Calculated properties

Crystal	Symmetry	Case	Method	Mean distance to the nearest neighbour [Å]	Shortest distance from In to its first shell of neighbours [Å]	Longest distance from In to its first shell of neighbours [Å]
In5Sb4Bi	Imm2	+1.5% biaxial strain in the (001) plane, other dimensions held	DFT (PBEsol)	2.860	2.852	2.927